First-principles data

MnF3 (Pbam); r2SCAN+U; magnetic moment 1.00 μ_B/atom
Au2SiTe4 (I-42m); r2SCAN+rVV10; ρλ along the worst axis 34.7 ×10⁻¹⁶ Ω m²
ordered In$_{0.4}$Ga$_{0.4}$Al$_{0.2}$ (P4/mbm); r²SCAN; reflectance at 450 nm 88 %; reflectance at 550 nm 88 %; reflectance at 633 nm 87 %; reflectance at 650 nm 87 %
Na$_{2}$NiCoF$_{6}$ (P2$_{1}$/c); r2SCAN+U; principal component of the electric field gradient at the sodium site -0.64 ×10²¹ V/m²; η$_{Q}$(Na) 0.51; absolute value of the nuclear quadrupole coupling constant of sodium 1.62 MHz; highest nuclear quadrupole resonance frequency of sodium 0.842 MHz; principal component of the electric field gradient at the nickel site 0.157 ×10²¹ V/m²; η$_{Q}$(Ni) 0.62
Tl2ZrBr6 (R-3); r2SCAN+rVV10; m* of holes parallel to the (001) plane 1.6 m_0; c-axis hole effective mass 4.8 m_0
C$_{9}$H$_{8}$Br$_{2}$O (P2$_{1}$/c); r2SCAN+rVV10; ΔH$_{f}$ -0.12 eV/atom
La$_{7}$Sn$_{3}$C$_{2}$ (Cmmm); r²SCAN; principal component of the electric field gradient at the carbon site -0.44 ×10²¹ V/m²; η$_{Q}$(C) 0.05
Fe$_{3}$Co (P4/nmm); r²SCAN; wavelength of the reflectance dip 440 nm; reflectivity at the dip 50 %